DFT results

At the PBEsol+DMFT level, IrCo3Ag4Te8 (R-3m) shows a largest lasting moment of a d shell in the paramagnet of 0.128 μB, a largest instantaneous moment of a d shell of 1.314 μB and a mass enhancement of the quasiparticles of 1.158.

According to rev-vdW-DF2, SbS2 (Pa-3) has a volume of 22.8 Å³/atom.

At the r2SCAN+SOC level, VWMoPd (P4mm) (P4mm order with 43% unlike pairs) (remark: doubtful: it includes the strain energy of another functional's geometry) shows an energy relative to the I4mm order of -36.83 meV/atom.

According to DFT (r2SCAN), dizinc pyrophosphate (P21/c) has a mean electronic relative permittivity of 2.987 and a long-wavelength refractive index (mean over directions) of 1.728.

According to r2SCAN+rVV10, PtNbSe2Te2 (P-3m1) has a density of 7.955 g/cm³, a mean distance to the nearest neighbour of 2.657 Å, a lattice constant a of 3.711 Å, a lattice constant c of 12.27 Å and a mean distance from the Nb site to its 6 nearest neighbours of 2.802 Å.

At the HSE12 level, AlAg2Ti (P4/mmm) shows a net magnetic moment of 0.34 μB/atom.

At the WC level, CmPt2 (Fd-3m) (uniaxial strain ∥ [111]: +1%) shows a net magnetic moment of 2.31 μB/atom.

At the DFT-PBEsol level, a nanosheet of dipotassium monoxide (remark: without LO-TO splitting) shows a highest zone-center phonon frequency of 298 cm-1.

According to DFT-PBEsol, AlCu6Zr (P4/mmm) (keeping the ZrPt6Al lattice) has a bulk modulus of 66 GPa.

At the DFT (r2SCAN) level, ScMg2N (R-3m) shows a volume of 17.6 Å³/atom.

According to DFT (r2SCAN), Ti2N2S (Cmc21) (uniaxial strain ∥ [001]: +2%) has a static dielectric constant of 13.9.

According to PET-OMAD-S (machine-learned potential), AgCuPd4 (C2/m) has a bulk modulus of 173 GPa.